Simulation summary

compound; space group; system; theory; remark; result
cubic intermetallic ScCo2In; Fm-3m; -; HSE06; -; E_form -0.09 eV atom⁻¹
NaGaS2; P-3m1; -; LDA; -; effective mass of electrons 0.44 m_e
CsRb3Sr2Ca2As4; Fmm2; at 1 GPa; LDA; -; calculated bandgap energy 0.95 eV
rhombohedral HgMg4Se2Te3; R3m; -; SevenNet-0 (machine-learned potential); -; "shear modulus (VRH average) 13.58 GPa; polycrystalline Young's modulus (Hill) 36.55 GPa; elastic constant C11 59.75 GPa; elastic constant C12 29.88 GPa; elastic constant C13 27.36 GPa; elastic constant C33 67.37 GPa"
monoclinic intermetallic Ta2CrMnCo2; C2/m; -; PBEsol; -; "volumetric mass density 12.88 g/cm³; ⟨d_NN⟩ 2.468 Å; unit-cell edge length a 8.138 Å; unit-cell edge length b 4.819 Å; cell parameter along the c axis 4.633 Å; conventional unit cell angle β 123.6 degrees"
AlSiTe3; C2/m; -; r2SCAN+rVV10; -; volume per atom 29.2 Å3/atom
NiPtAl2; P4/mmm; +1.6% uniaxial strain along [001], other dimensions held; HSE06; without LO-TO splitting; maximum zone-center phonon frequency (no LO-TO splitting) 331 cm-1
trigonal RbScSbH; P3m1; -; r2SCAN0; -; volume per atom 31.3 Å3/atom